Computed values

Crystal  Case  Theory  Remark  Result
SiO<sub>2</sub>(101) (α-cristobalite, single SiOH: 4.9 nm⁻²)  C atom (in a molecule with no bond to the surface; bonded to 3 H and C) of intact adsorbed BuNH2, surface concentration Γ = 0.61 nm⁻²  PBEsol ΔSCF on r²SCAN+rVV10 geometries  not checked against measurements  core-level C 1s binding-energy shift (relative to C bonded to 3 H and C in gaseous BuNH2) -0.34 eV
uncovered (0001) face of ruthenium  C atom (in C6H5CoO; bonded to O and Co, and to 3 Ru of the surface) of reacted CoCp(CO)2 (split into C6H5CoO (on Ru) and CO (on Ru)), surface concentration Γ = 0.99 nm⁻²  RPBE ΔSCF on r²SCAN+rVV10 geometries  not checked against measurements; other products may be lower  C 1s core-level shift (CLS) referenced to gaseous CpCo(CO)₂ (C bonded to O and Co) after addition of the adsorbate-free substrate's work function -2.47 eV